{"formula": "BiAl₂As(110) surface", "sg": "No. 122", "xc": "RPBE", "remark": "on (110), C next to Bi, O to Al", "RPBE activation energy for CO₂ dissociation from the gas phase [eV]": 0.872, "CO₂ dissociation TS energy (RPBE) [eV]": 0.87, "DFT-RPBE energy of side-by-side CO₂ dissociation products [eV]": 0.53}
{"formula": "TlCaF3", "sg": "R3m", "xc": "HSE", "computed energy gap [eV]": 5.69}
{"formula": "Ag₃La₂", "sg": "No. 63", "xc": "r²SCAN", "mass per unit volume [g/cm³]": 7.56, "energy relative to the most stable decomposition products [meV per atom]": 17, "atomisation energy per atom [eV/atom]": 3.56, "D(EF) [per eV per atom]": 0.90}
{"formula": "SnHgAg₂TeSe₃", "sg": "No. 8", "xc": "r²SCAN+rVV10", "mass per unit volume [g/cm³]": 6.47, "energy relative to the most stable decomposition products [meV per atom]": 33, "atomisation energy per atom [eV/atom]": 2.87, "D(EF) [per eV per atom]": 0.01}
{"formula": "Ca2Cu3AlGe4", "sg": "P-4m2", "case": "(112) surface", "xc": "RPBE", "remark": "on (112), next to Al, Ca, Cu and Ge, at a higher saddle than the lowest, with the bond at 1.25 Å", "N₂ dissociation TS energy (RPBE) [eV]": 2.411}
{"formula": "BiSc₂Te", "sg": "No. 166", "xc": "r²SCAN+rVV10", "mass per unit volume [g/cm³]": 6.81, "energy relative to the most stable decomposition products [meV per atom]": 41, "atomisation energy per atom [eV/atom]": 4.46, "D(EF) [per eV per atom]": 0.54}
{"formula": "ZrLaSbO₆", "sg": "No. 149", "xc": "HSE", "computed smallest valence-to-conduction band separation at the same k-point [eV]": 5.15, "computed fundamental gap including spin–orbit effects [eV]": 5.14, "mass per unit volume [g/cm³]": 5.72, "energy relative to the most stable decomposition products [meV per atom]": 41}
{"formula": "tetragonal Mo₂B", "sg": "No. 140", "xc": "r²SCAN", "elastic shear modulus [GPa]": 159, "E-modulus [GPa]": 406}
{"formula": "tetragonal Heusler SnFeRh₂(112) surface", "xc": "r²SCAN", "WF [eV]": 4.61}
{"formula": "AlGdO₃ perovskite", "sg": "No. 62", "observed": "ordered moment = 6.1 μB (for Gd, below 0.83 of the Néel temperature, neutron diffraction)", "xc": "r²SCAN", "maximum on-site magnetic moment [μB]": 6.86, "spontaneous magnetization [T]": 0.00, "energy of the lowest non-ferromagnetic order relative to the ferromagnetic state [meV per magnetic atom]": -2}
{"formula": "Ca₅Ge₃O₁₁", "sg": "No. 2", "xc": "r²SCAN", "compression modulus [GPa]": 81}
{"formula": "IrMg₂O₄", "sg": "No. 20", "xc": "r²SCAN", "elastic shear modulus [GPa]": 62, "E-modulus [GPa]": 166}
{"formula": "CdSbP", "sg": "No. 5", "xc": "HSE", "HSE06 hole complexity factor": 5.9, "minimum effective mass of holes over all directions at the HSE06 level [m_e]": 0.07, "HSE06 hole effective mass along the heaviest direction [m_e]": 5.13, "minimum same-k energy spacing between the topmost valence band and the next near the valence band maximum in HSE06 [eV]": 0.20, "assured Nv*K* for holes (HSE06)": 5.9, "assured hole DOS mass mdh calculated with the HSE06 hybrid functional [m_e]": 0.65}
{"formula": "pyrite-type MgSe2", "sg": "Pa-3", "xc": "r²SCAN+rVV10", "formation energy per atom [eV/atom]": -1.00}
{"formula": "TbH₂Br", "sg": "No. 166", "xc": "r²SCAN+rVV10", "formation energy per atom [eV/atom]": -1.28}
{"formula": "Sc2S3", "sg": "Fddd", "observed": "density = 2.89 g/cm³ (pycnometer), cohesive energy = 5.71 eV per atom (heats of formation)", "xc": "r²SCAN", "mass per unit volume [g/cm³]": 2.89, "energy relative to the most stable decomposition products [meV per atom]": -126, "atomisation energy per atom [eV/atom]": 5.58}